DFT results

At the r2SCAN+rVV10 level, the Fe interstitial in tellurium-I shows a shortest Fe–Te bond length, q = +2 of 2.59 Å, a shortest Fe–Te bond length, q = +1 of 2.53 Å and a shortest Fe–Te bond length, q = 0 of 2.42 Å.